Simulation summary

HSE06 (partly with r2SCAN force constants) + T-matrix and Boltzmann transport gives interstitial H in zinc-blende InP (F-43m) (charge -1, no free-carrier scattering, 1e20 defects/cm³) (remark: the same calculation in r2SCAN missed its lab check on dopants that give free carriers; the defect's scattering is probably a little low; rough, as an atom is too loosely held to be harmonic; rough, as it relaxed to another structure than r2SCAN's; that move may be an artifact of one k-point) a reduction in lattice thermal conductivity at 300 K of 71 % and an additional thermal resistivity at 300 K of 34 m K/kW. r2SCAN + T-matrix and Boltzmann transport gives substitutional Zn in C (carbon) (Fd-3m) (charge state +1, 3 unpaired electrons, free-carrier scattering neglected, defect concentration 1 × 10²⁰ cm⁻³) (remark: this method missed its lab check on dopants that give free carriers; leaves out scattering by the defect's spin or reorientation) a reduction in lattice thermal conductivity at 300 K of 75 % and an additional thermal resistivity at 300 K of 1.3 m K/kW. HSE06 (partly with r2SCAN force constants) + T-matrix and Boltzmann transport gives Al-site Nb in sapphire (alumina) (charge state -1, 3 unpaired electrons, free-carrier scattering neglected, defect concentration 1 × 10²⁰ cm⁻³, directionally averaged) (remark: the same calculation in r2SCAN missed its lab check on dopants that give free carriers; the defect's scattering is probably a little low; leaves out scattering by the defect's spin or reorientation) a reduction in lattice thermal conductivity at 300 K of 27 % and an additional thermal resistivity at 300 K of 9.9 m K/kW. HSE06 (partly with r2SCAN force constants) + T-matrix and Boltzmann transport predicts that Al-site Sn in AlAs (aluminum arsenide) (N_defect = 1e20 cm^-3, charge state +1, free-carrier scattering omitted) (remark: the same calculation in r2SCAN missed its lab check on dopants that give free carriers; the defect's scattering is probably a little low) has a reduction in lattice thermal conductivity at 300 K of 60 % and an additional thermal resistivity at 300 K of 15 m K/kW. HSE06 (partly with r2SCAN force constants) + T-matrix and Boltzmann transport gives the P interstitial in zincblende GeSi (ordered model, q = +1, n_def = 1×10²⁰ cm⁻³, without phonon-carrier scattering) (remark: the same calculation in r2SCAN missed its lab check on dopants that give free carriers; from a small supercell, whose images affect the defect strongly; the real, disordered material conducts heat much less well; rough, as an atom is too loosely held to be harmonic) a reduction in lattice thermal conductivity at 300 K of 55 % and an additional thermal resistivity at 300 K of 9.2 m K/kW. PBEsol (partly with r2SCAN force constants) + T-matrix and Boltzmann transport predicts that Hf-site Zr in monoclinic hafnium oxide (isotropic average, with 1e20 neutral defects per cm³) (remark: the same calculation in r2SCAN missed its lab check; the host's anharmonic force constants fit less well than usual) has a reduction in lattice thermal conductivity at 300 K of 3.4 % and an additional thermal resistivity at 300 K of 2.7 m K/kW. PBEsol (partly with r2SCAN force constants) + T-matrix and Boltzmann transport predicts that Mg-site vanadium in MgO (magnesium oxide) (neutral charge state, spin moment 3 μB, defect density 1×10²⁰ cm⁻³) (remark: the same calculation in r2SCAN missed its lab check; leaves out scattering by the defect's spin or reorientation) has a reduction in lattice thermal conductivity at 300 K of 10 % and an additional thermal resistivity at 300 K of 2.1 m K/kW. PBEsol (partly with r2SCAN force constants) + T-matrix and Boltzmann transport predicts that Ta on In's site in ZnInGaO4 (R3m) (ordered model, charge +2, no free-carrier scattering, 1e20 defects/cm³, averaged over directions) (remark: the same calculation in r2SCAN missed its lab check on dopants that give free carriers; the defect's scattering is probably a little low; the real, disordered material conducts heat much less well; probably a little high, from the phonon mesh) has a reduction in lattice thermal conductivity at 300 K of 19 % and an additional thermal resistivity at 300 K of 10 m K/kW. HSE06 (partly with r2SCAN force constants) + T-matrix and Boltzmann transport gives C-site F in 4H-silicon carbide (4H polytype, hexagonal (h) C site, neutral, 1 unpaired electron, F relaxed off the site, 1e20 defects/cm³, averaged over directions) (remark: the same calculation in r2SCAN missed its lab check; leaves out scattering by the defect's spin or reorientation; may not be converged in the phonon mesh; from a small supercell, whose images affect the defect strongly; rough, as a distortion around the defect is nearly unstable) a reduction in lattice thermal conductivity at 300 K of 67 % and an additional thermal resistivity at 300 K of 4.2 m K/kW. r2SCAN + T-matrix and Boltzmann transport predicts that Ga-site C in corundum-type gallium oxide (charge state +1, off-center C, free-carrier scattering neglected, defect concentration 1×10²⁰ cm⁻³, directionally averaged) (remark: this method missed its lab check on dopants that give free carriers; the defect's scattering is probably a little low) has a reduction in lattice thermal conductivity at 300 K of 20 % and an additional thermal resistivity at 300 K of 15 m K/kW. PBEsol (partly with r2SCAN force constants) + T-matrix and Boltzmann transport gives interstitial Fe in β-Si3N4 (P63/m) (charge +1, 3 unpaired electrons, no free-carrier scattering, 1e20 defects/cm³, averaged over directions) (remark: the same calculation in r2SCAN missed its lab check on dopants that give free carriers; the defect's scattering is probably a little low; leaves out scattering by the defect's spin or reorientation; this method makes the pure crystal's conductivity far too high; a defect's relative effect may be much too large) a reduction in lattice thermal conductivity at 300 K of 30 %. r2SCAN + T-matrix and Boltzmann transport gives Fe on In's site in zinc-blende InAs (F-43m) (neutral, 5 unpaired electrons, 1e20 defects/cm³) (remark: this method missed its lab check; leaves out scattering by the defect's spin or reorientation; the host's gap nearly or wholly closes in this functional) a reduction in lattice thermal conductivity at 300 K of 22 % and an additional thermal resistivity at 300 K of 12 m K/kW. r2SCAN + T-matrix and Boltzmann transport gives In-site K in c-indium oxide (S₆ site of the In sublattice, net charge -2, 1x10^20 defects per cm^3, ignoring scattering by free electrons and holes) (remark: this method missed its lab check on dopants that give free carriers; the defect's scattering is probably a little low; rough, as an atom is too loosely held to be harmonic) a reduction in lattice thermal conductivity at 300 K of 13 % and an additional thermal resistivity at 300 K of 11 m K/kW. PBEsol (partly with r2SCAN force constants) + T-matrix and Boltzmann transport predicts that C on Sn's site in rutile SnO2 (P42/mnm) (neutral, C relaxed off the site, like an interstitial beside a vacancy, 1e20 defects/cm³, averaged over directions) (remark: the same calculation in r2SCAN missed its lab check) has a reduction in lattice thermal conductivity at 300 K of 48 % and an additional thermal resistivity at 300 K of 24 m K/kW. r2SCAN + T-matrix and Boltzmann transport gives the Cu interstitial in zincblende boron nitride (N_defect = 1e20 cm^-3, charge state +1, free-carrier scattering omitted) (remark: this method missed its lab check on dopants that give free carriers; the defect's scattering is probably a little low; may not be converged in the phonon mesh) a reduction in lattice thermal conductivity at 300 K of 71 % and an additional thermal resistivity at 300 K of 3.0 m K/kW. r2SCAN + T-matrix and Boltzmann transport gives V on Ge's site in diamond-cubic Ge (Fd-3m) (charge -1, 2 unpaired electrons, no free-carrier scattering, 1e20 defects/cm³) (remark: this method missed its lab check on dopants that give free carriers; leaves out scattering by the defect's spin or reorientation) a reduction in lattice thermal conductivity at 300 K of 36 % and an additional thermal resistivity at 300 K of 9.2 m K/kW. HSE06 (partly with r2SCAN force constants) + T-matrix and Boltzmann transport gives Ga-site Sn in GaP (gallium phosphide) (N_defect = 1e20 cm^-3, charge state +1, free-carrier scattering omitted) (remark: the same calculation in r2SCAN missed its lab check on dopants that give free carriers; the defect's scattering is probably a little low) a reduction in lattice thermal conductivity at 300 K of 45 % and an additional thermal resistivity at 300 K of 7.3 m K/kW. HSE06 (partly with r2SCAN force constants) + T-matrix and Boltzmann transport predicts that N-site H in AlN (aluminum nitride) (direction-averaged, neutral vacancy-interstitial-type complex with hydrogen off-center, concentration 1x10^20 cm^-3) (remark: the same calculation in r2SCAN missed its lab check) has a reduction in lattice thermal conductivity at 300 K of 61 % and an additional thermal resistivity at 300 K of 4.6 m K/kW. r2SCAN + T-matrix and Boltzmann transport gives Ge-site Sn in rutile germanium dioxide (isotropic average, with 1e20 neutral defects per cm³) (remark: this method missed its lab check) a reduction in lattice thermal conductivity at 300 K of 14 % and an additional thermal resistivity at 300 K of 2.9 m K/kW. PBEsol (partly with r2SCAN force constants) + T-matrix and Boltzmann transport gives As on Al's site in AlSb (F-43m) (neutral, 1e20 defects/cm³) (remark: the same calculation in r2SCAN missed its lab check; from a small supercell, whose images affect the defect strongly) a reduction in lattice thermal conductivity at 300 K of 58 % and an additional thermal resistivity at 300 K of 34 m K/kW. HSE06 (partly with r2SCAN force constants) + T-matrix and Boltzmann transport predicts that B-site In in zincblende boron phosphide (uncharged defects, concentration 1×10^20 cm^-3) (remark: the same calculation in r2SCAN missed its lab check; from a small supercell, whose images affect the defect strongly) has a reduction in lattice thermal conductivity at 300 K of 73 % and an additional thermal resistivity at 300 K of 5.0 m K/kW. r2SCAN + T-matrix and Boltzmann transport predicts that Al on Si's site in diamond cubic Si (Fd-3m) (charge -1, no free-carrier scattering, 1e20 defects/cm³) (remark: this method missed its lab check on dopants that give free carriers) has a reduction in lattice thermal conductivity at 300 K of 17 % and an additional thermal resistivity at 300 K of 1.3 m K/kW. PBEsol (partly with r2SCAN force constants) + T-matrix and Boltzmann transport gives Zn-site B in ZnSe (zinc selenide) (N_defect = 1e20 cm^-3, charge state +1, free-carrier scattering omitted) (remark: the same calculation in r2SCAN missed its lab check on dopants that give free carriers; the defect's scattering is probably a little low) a reduction in lattice thermal conductivity at 300 K of 19 % and an additional thermal resistivity at 300 K of 13 m K/kW. r2SCAN + T-matrix and Boltzmann transport predicts that Zn-site Sb in ZnO (zinc oxide) (+1 charge state, 1 × 10²⁰ defects per cm³, excluding scattering by free carriers, isotropic average) (remark: this method missed its lab check on dopants that give free carriers; the defect's scattering is probably a little low) has a reduction in lattice thermal conductivity at 300 K of 54 % and an additional thermal resistivity at 300 K of 24 m K/kW.